Simulation summary

We ran r2SCAN on the (100) surface of cubic perovskite BaNbO3 (space group Pm-3m) (slab: large) and found that its r2SCAN-calculated hydrogen adsorption energy ΔE_H is -0.41 eV.
When the (0 1 0) facet of intermetallic Os2Pt (space group No. 63) is calculated with r2SCAN, the r2SCAN-calculated hydrogen adsorption energy ΔE_H is -0.42 eV, the r2SCAN-calculated sulfur adsorption energy ΔE_S is -2.16 eV and the r2SCAN adsorption energy of H relative to that of S is 1.73 eV.
When the (111) surface of L12 MnNi3 (space group Pm-3m) is calculated with r2SCAN, the r2SCAN-calculated hydrogen adsorption energy ΔE_H is -0.66 eV, the r2SCAN-calculated sulfur adsorption energy ΔE_S is -2.27 eV and the r2SCAN adsorption energy of H relative to that of S is 1.61 eV.
We ran r2SCAN on the (2 0 -1) facet of thallium vanadium selenide TlV5Se8 (space group No. 8) and found that its r2SCAN-calculated hydrogen adsorption energy ΔE_H is 0.54 eV.
We ran r2SCAN on the (0 1 0) facet of intermetallic UPt (space group No. 63) and found that its r2SCAN-calculated hydrogen adsorption energy ΔE_H is -0.28 eV.
When the (0001) facet of AsCuGeTe (space group No. 160) is calculated with r2SCAN, the r2SCAN-calculated hydrogen adsorption energy ΔE_H is 0.22 eV.
When the (1 0 0) facet of titanium molybdenum nitride Ti7MoN8 (space group No. 225) (slab: large) is calculated with r2SCAN, the r2SCAN-calculated hydrogen adsorption energy ΔE_H is -0.51 eV, the OH adsorption energy using the regularized-restored SCAN (r²SCAN) functional is -1.00 eV and the r²SCAN adsorption energy difference ΔE_H − ΔE_OH is 0.48 eV.
We ran r2SCAN on the (10-11) facet of hexagonal OZr (slab: large) and found that its r2SCAN-calculated hydrogen adsorption energy ΔE_H is -0.90 eV.
When the cerium molybdenum nitride CeMoN2 (space group No. 62) is calculated with r2SCAN, the r2SCAN-calculated hydrogen adsorption energy ΔE_H is -1.12 eV, the OH adsorption energy using the regularized-restored SCAN (r²SCAN) functional is -2.035 eV and the r²SCAN adsorption energy difference ΔE_H − ΔE_OH is 0.91 eV.
When the (001) surface of V2O(PO4) (space group I41/amd) (slab: large) is calculated with r2SCAN, the r2SCAN-calculated hydrogen adsorption energy ΔE_H is -0.34 eV.
We ran r2SCAN on the (1 1 0) facet of intermetallic Ti2NbSn (space group No. 63) and found that its r2SCAN-calculated hydrogen adsorption energy ΔE_H is -1.194 eV.
We ran r2SCAN on the palladium copper silicide Pd4Cu3Si (space group No. 139) and found that its r2SCAN-calculated hydrogen adsorption energy ΔE_H is -0.44 eV, its r2SCAN-calculated sulfur adsorption energy ΔE_S is -1.662 eV and its r2SCAN adsorption energy of H relative to that of S is 1.22 eV.
When the (10-11) facet of hexagonal RuScSi (slab: large) is calculated with r2SCAN, the r2SCAN-calculated hydrogen adsorption energy ΔE_H is -1.02 eV.
When the (1 1 0) facet of hafnium tantalum nitride HfTa2N (space group No. 129) (slab: large) is calculated with r2SCAN, the r2SCAN-calculated hydrogen adsorption energy ΔE_H is -1.21 eV, the r2SCAN-calculated nitrogen adsorption energy ΔE_N is -3.76 eV and the r2SCAN adsorption energy of H relative to that of N is 2.55 eV.
We ran r2SCAN on the lanthanum copper silicide La3Cu4Si4 (space group No. 71) and found that its r2SCAN-calculated hydrogen adsorption energy ΔE_H is -0.905 eV, its CO adsorption energy using the regularized-restored SCAN (r²SCAN) functional is -1.42 eV and its r²SCAN adsorption energy difference ΔE_H − ΔE_CO is 0.51 eV.
When the (010) surface of YGa (space group Cmcm) is calculated with r2SCAN, the r2SCAN-calculated hydrogen adsorption energy ΔE_H is -0.20 eV, the r2SCAN-calculated nitrogen adsorption energy ΔE_N is -1.42 eV and the r2SCAN adsorption energy of H relative to that of N is 1.21 eV.
We ran r2SCAN on the (1 2 1) facet of zirconium manganese silicide Zr3Mn4Si4 (space group No. 71) and found that its r2SCAN-calculated hydrogen adsorption energy ΔE_H is -0.883 eV.
We ran r2SCAN on the (211) surface of Zr3Ge2 (space group P4/mbm) and found that its r2SCAN-calculated hydrogen adsorption energy ΔE_H is -1.33 eV.
We ran r2SCAN on the (111) surface of IrSn2 (space group Fm-3m) (slab: large) and found that its r2SCAN-calculated hydrogen adsorption energy ΔE_H is -0.36 eV, its CO adsorption energy using the regularized-restored SCAN (r²SCAN) functional is -1.54 eV and its r²SCAN adsorption energy difference ΔE_H − ΔE_CO is 1.18 eV.
When the (1 0 3) facet of neodymium cobalt germanide NdCo2Ge2 (space group No. 139) (slab: large) is calculated with r2SCAN, the r2SCAN-calculated hydrogen adsorption energy ΔE_H is -0.13 eV, the r2SCAN-calculated sulfur adsorption energy ΔE_S is -1.55 eV and the r2SCAN adsorption energy of H relative to that of S is 1.42 eV.
When the (0 0 1) facet of intermetallic Pd2Ag4Zn (space group No. 139) (slab: large) is calculated with r2SCAN, the r2SCAN-calculated hydrogen adsorption energy ΔE_H is 0.20 eV, the r2SCAN-calculated sulfur adsorption energy ΔE_S is -0.973 eV and the r2SCAN adsorption energy of H relative to that of S is 1.17 eV.
We ran r2SCAN on the (0 1 0) facet of scandium titanium silicide Sc2Ti3Si4 (space group No. 62) (slab: large) and found that its r2SCAN-calculated hydrogen adsorption energy ΔE_H is -0.78 eV.
When the (10-10) facet of intermetallic Zr3Nb2Ga3 (space group No. 193) is calculated with r2SCAN, the r2SCAN-calculated hydrogen adsorption energy ΔE_H is -1.34 eV, the OH adsorption energy using the regularized-restored SCAN (r²SCAN) functional is -2.689 eV and the r²SCAN adsorption energy difference ΔE_H − ΔE_OH is 1.35 eV.
We ran r2SCAN on the tantalum cobalt silicide TaCoSi (space group No. 62) and found that its r2SCAN-calculated hydrogen adsorption energy ΔE_H is -1.11 eV.
When the palladium silicide Pd6Si (space group No. 63) is calculated with r2SCAN, the r2SCAN-calculated hydrogen adsorption energy ΔE_H is -0.59 eV.
We ran r2SCAN on the (0001) facet of intermetallic Mn2Al5 (space group No. 194) and found that its r2SCAN-calculated hydrogen adsorption energy ΔE_H is -0.35 eV, its r2SCAN-calculated chlorine adsorption energy ΔE_Cl is -1.98 eV and its r2SCAN adsorption energy of H relative to that of Cl is 1.64 eV.
When the (210) surface of MnP-type PtGe (space group Pnma) (slab: large) is calculated with r2SCAN, the r2SCAN-calculated hydrogen adsorption energy ΔE_H is -0.36 eV, the r2SCAN-calculated oxygen adsorption energy ΔE_O is 0.75 eV and the r2SCAN adsorption energy of H relative to that of O is -1.11 eV.
When the (1 1 0) facet of Heusler Ag2InLi is calculated with r2SCAN, the r2SCAN-calculated hydrogen adsorption energy ΔE_H is 0.00 eV, the OOH adsorption energy using the regularized-restored SCAN (r²SCAN) functional is 2.644 eV and the r²SCAN adsorption energy difference ΔE_H − ΔE_OOH is -2.65 eV.
We ran r2SCAN on the (11-20) facet of iron cobalt gallium silicide Fe2Co4GaSi (space group No. 166) and found that its r2SCAN-calculated hydrogen adsorption energy ΔE_H is -0.78 eV, its r2SCAN-calculated sulfur adsorption energy ΔE_S is -2.459 eV and its r2SCAN adsorption energy of H relative to that of S is 1.68 eV.
We ran r2SCAN on Cu4AuZn (space group C2/m) (slab: large) (remark: −0.46 eV on another face) and found that its r2SCAN-calculated hydrogen adsorption energy ΔE_H is -0.20 eV.
When the (001) surface of Hf3ZrN (space group Cm) is calculated with r2SCAN, the r2SCAN-calculated hydrogen adsorption energy ΔE_H is -1.22 eV.
When the (112) surface of LuFe2BC (space group Cmcm) is calculated with r2SCAN, the r2SCAN-calculated hydrogen adsorption energy ΔE_H is -0.846 eV, the CO adsorption energy using the regularized-restored SCAN (r²SCAN) functional is -2.18 eV and the r²SCAN adsorption energy difference ΔE_H − ΔE_CO is 1.33 eV.